First-principles data

| Formula | Symmetry | System | Method | Remark | Result | experiment |
|---|---|---|---|---|---|---|
| Ti3Mo5 | Amm2, No. 38 | - | PBEsol | without LO-TO splitting | ω_max(Γ) 281 cm-1 | - |
| O (oxygen) | Cmcm, No. 63 | P = 6 GPa | r2SCAN+D3(BJ) | - | unit-cell parameter a 6.916 Å; b lattice parameter 3.761 Å; unit-cell edge length c 2.936 Å; crystal density 2.783 g cm⁻³ | O2 (solid, Pm-3n) at ambient pressure: density 1.359 g/cm³ (54.36 K, solid at melting point) |